Calculated properties

compound; case; method; minimum Hirshfeld spin population on a terminal O atom bonded to the central Mo; highest net Hirshfeld spin carried by any one O atom bonded only to the central Mo; Hirshfeld spin population on the Cl atom; Hirshfeld spin on the OMe ligand
gaseous MoO2Cl(OMe)⁺; doublet, cation of: chloro(methoxo)dioxomolybdenum; ωB97X-D3(BJ); 0.01; 0.06; 0.00; 0.96